Calculated properties

Within DFT (r2SCAN), hexagonal Na6MgS4 (space group P63mc, #186) is found to have a net magnetization of 0.0 Bohr magnetons per atom.

monoclinic MnScO3 (space group Cc, #9) was studied in r2SCAN+U+rVV10, where its calculated band gap Eg equals 0.4 eV.

Within DFT (r2SCAN), TiNi2B2C (space group I4/mmm) is found to have a theoretical density of 5.77 g/cm3, a decomposition energy ΔEd (compound minus competing phases) of 279 meV atom⁻¹, an atomisation energy per atom of 5.98 eV/atom and an electronic DOS g(EF) of 0.68 per eV per atom.

Within DFT (r2SCAN), GdIrSi (space group Pnma) is found to have a volume of 18 A^3/atom.

Within r2SCAN+U, Sr2MnTiO6 (space group Fm-3m) is found to have a formation energy of -3.0 eV/atom.

orthorhombic CsVMoO6 (space group Imma, #74) was studied in DFT (r2SCAN), where its volume equals 14 A^3/atom.

Within DFT (r2SCAN), rhombohedral Re2Rh2Ir (space group R3m, #160) is found to have a volume of 14 A^3/atom.

orthorhombic Bi2ZnTiO6 (space group Amm2, #38) was studied in HSE06+D3, where its calculated smallest valence-to-conduction band separation at the same k-point equals 2.64 eV, its theoretical density equals 7.12 g/cm3 and its decomposition energy ΔEd (compound minus competing phases) equals 137 meV atom⁻¹.